DFT results

Q: What does r2SCAN give for K2CuNbS4 (No. 70)?
A: The magnetic moment per atom is 0.0 μ_B/atom.

Task: estimate the r2SCAN result for CsYMgF6 (No. 74).
Answer: magnetic moment per atom 0.0 μ_B/atom

Task: estimate the r2SCAN result for Hf2BeAl3 (R-3m).
Answer: magnetic moment per atom 0.0 μ_B/atom

Task: estimate the r2SCAN+rVV10 result for ScCr2N3 (P-3m1).
Answer: magnetic moment per atom 0.0 μ_B/atom